Calculated properties

amorphous Al2O3 with 7.2 OH per nm², reaction O-H* + MoOCl4 → O-MoOCl3* + HCl at a full inhibitor layer of (dimethylamino)trimethylsilane (bound by SiMe3(NMe2) + H* → SiC3H9* + C2H7N; 2.7 per nm²), 1.11 nm² cell, gas at 10 Pa; transition-state theory on rev-vdW-DF2//r2SCAN+rVV10 (remark: not checked against measurements; one patch of a glass that a learned potential made; the slab has a lower form; with estimated vibrations); Arrhenius activation energy of the reaction from the adsorbed state at 400 °C: 1.31 eV; log10 of the first-order rate constant for reaction of the adsorbed species, in s⁻¹, at 400 °C: 2.6; decadic logarithm of the reverse reaction rate constant, k in s⁻¹, at 400 °C: 10.9; log10 of the reaction probability at 400 °C: -10.5